Ni2RhPt8 [P-1] by r2SCAN meta-GGA -> magnetic moment per atom 0.50 Bohr magnetons per atom
Hf₂MoCr₃ [#166] by r2SCAN meta-GGA -> magnetic moment per atom 0.00 Bohr magnetons per atom
Cs2KPuCl6 [P21/c] by r2SCAN+U -> magnetic moment per atom 0.50 Bohr magnetons per atom
YSc₂Ir [#63] by r2SCAN meta-GGA -> magnetic moment per atom 0.23 Bohr magnetons per atom
Nb₆VAu [#65] by r2SCAN meta-GGA -> magnetic moment per atom 0.08 Bohr magnetons per atom
BaUCuAs3 [Cmcm] by r2SCAN+rVV10 -> magnetic moment per atom 0.00 Bohr magnetons per atom
La₃Al₂Si₂ [#12] by r2SCAN meta-GGA -> magnetic moment per atom 0.00 Bohr magnetons per atom
Y12Ni6Pb [Im-3] by r2SCAN meta-GGA -> magnetic moment per atom 0.09 Bohr magnetons per atom